Calculated properties

## InGa₂P₃ (space group P3m1, #156)
GGA-PBEsol results
remark: doubtful
ε(0): 13.6